DFT results

Q: What does r2SCAN+rVV10 give for Hf1 Mg1 Sc2 Te6 in P-31m?
A: The net magnetization is 0.00 μB/atom.

Q: What does r2SCAN give for N4 Sc1 Ti5 in Pmmm?
A: The net magnetization is 0.00 μB/atom.

Task: estimate the r2SCAN result for β-AgGaO<sub>2</sub>.
Answer: net magnetization 0.00 μB/atom

Task: estimate the r2SCAN result for C4 Sc1 Ta1 W2 in R-3m.
Answer: net magnetization 0.00 μB/atom

Task: estimate the HSE06 result for Ge8 O47 Te1 Ti16 in P1.
Answer: net magnetization 0.00 μB/atom

Task: estimate the HSE06 result for ZnBeGeSiN4 in Pmc21.
Answer: net magnetization 0.00 μB/atom

Task: estimate the r2SCAN result for Cs1 Ir4 Si4 Th1 in P4/mmm.
Answer: net magnetization 0.00 μB/atom

Q: What does r2SCAN+rVV10 give for As5 Se4 Ta18 in P4/nmm?
A: The net magnetization is 0.00 μB/atom.

Q: What does r2SCAN give for Ce4Tc7Ge6 in Im-3m?
A: The net magnetization is 0.15 μB/atom.

Task: estimate the r2SCAN+rVV10 result for In1 Mg1 O5 P1 in P-1.
Answer: net magnetization 0.00 μB/atom

Q: What does HSE06 give for Ge1 Si4 Th3 in Fdd2?
A: The net magnetization is 0.00 μB/atom.

Task: estimate the r2SCAN result for Ge2 Sn1 in Imm2.
Answer: net magnetization 0.00 μB/atom